Within PBEsol, a (101̄0)-oriented Ti₂Ga surface in No. 194 (7.8 Å film) is found to have a DOS near EF (about ±0.2 eV) of 1.619 states/eV per atom.

The (010) surface of AgInBi in Imm2 (8.4 Å film) was studied in PBEsol, where its DOS near EF (about ±0.2 eV) equals 0.555 states/eV per atom.

a (001)-oriented TiN surface (17.0 Å film) was studied in PBE+rVV10L, where its DOS near EF (about ±0.2 eV) equals 0.433 states/eV per atom.

Within PBEsol, the (100) surface of IrO2 in P42/mnm (11.2 Å film) is found to have a DOS near EF (about ±0.2 eV) of 0.794 states/eV per atom.

LiOsO3 in R-3c was studied in r2SCAN, where its DOS near EF (about ±0.2 eV) equals 0.530 states/eV per atom.

Within optB86b-vdW, a 2D sheet of B₂CTe in No. 160 (2 layers) is found to have a DOS near EF (about ±0.2 eV) of 0.250 states/eV per atom.

Within PBE+SOC, a 2D sheet of ZrSeTe in No. 156 (5 layers) is found to have a DOS near EF (about ±0.2 eV) of 0.270 states/eV per atom.

Co₃Ga in No. 194 was studied in PBEsol, where its DOS near EF (about ±0.2 eV) equals 1.311 states/eV per atom, its spin polarization near the Fermi level equals -78.11 % and its largest local spin magnetic moment μ_spin equals 1.300 μB.

Within PBE, VGe₂Sb in No. 160 is found to have a DOS near EF (about ±0.2 eV) of 0.751 states/eV per atom and a mean magnitude of the group velocity on the Fermi surface of 2.508 10⁵ m/s.

a (110)-oriented tetragonal SrSi₂ surface (7.8 Å film) was studied in PBEsol, where its DOS near EF (about ±0.2 eV) equals 0.468 states/eV per atom.

Within r2SCAN, a (010)-oriented Ti₅CN₄ surface in No. 71 (6.4 Å film) is found to have a DOS near EF (about ±0.2 eV) of 0.359 states/eV per atom.

Within vdW-DF2, a (100)-oriented Ni₃Sb surface in No. 59 (4.3 Å film) (remark: doubtful) is found to have a DOS near EF (about ±0.2 eV) of 1.099 states/eV per atom.

Within PBEsol, a (112̄0)-oriented Si₂CGe surface in No. 160 (6.9 Å film) is found to have a DOS near EF (about ±0.2 eV) of 0.297 states/eV per atom.

A film, in (001) orientation, of LiAg₂ (about 14 Å thick ({0001} on the underlying hexagonal axes), with Cu for the outermost Ag) was studied in PBEsol, where its DOS near EF (about ±0.2 eV) equals 0.297 states/eV per atom.

a (101̄0)-oriented TiVC₂ surface in No. 166 (5.2 Å film) was studied in r2SCAN, where its DOS near EF (about ±0.2 eV) equals 0.518 states/eV per atom.

a (010)-oriented NbWMo surface in No. 42 (4.6 Å film) was studied in PBE, where its DOS near EF (about ±0.2 eV) equals 1.085 states/eV per atom.

The (100) surface of Si3C2Ge in Imm2 (4.8 Å film) was studied in PBE, where its DOS near EF (about ±0.2 eV) equals 0.505 states/eV per atom.

The (001) surface of W2MoSi6 in Immm (4.8 Å film) was studied in LDA, where its DOS near EF (about ±0.2 eV) equals 0.903 states/eV per atom.

Within PBE, a (110)-oriented full-Heusler TiRu₂Al surface (4.3 Å film) is found to have a DOS near EF (about ±0.2 eV) of 1.103 states/eV per atom.

Within PBEsol, a (010)-oriented CoNiGeSi surface in No. 31 (5.3 Å film) is found to have a DOS near EF (about ±0.2 eV) of 1.009 states/eV per atom.

Within LDA, PtPdTe4 in C2/m is found to have a DOS near EF (about ±0.2 eV) of 0.449 states/eV per atom.

Within PW91, a (101̄0)-oriented SiAl₂ surface in No. 164 (7.4 Å film) is found to have a DOS near EF (about ±0.2 eV) of 0.381 states/eV per atom.

The (11-20) surface of SrMgCuSb2 in P3m1 (8.9 Å film) was studied in PBEsol (remark: doubtful), where its DOS near EF (about ±0.2 eV) equals 0.225 states/eV per atom.

Within PBEsol, the (110) surface of TiMg in Pm-3m (14.1 Å film) is found to have a DOS near EF (about ±0.2 eV) of 1.387 states/eV per atom.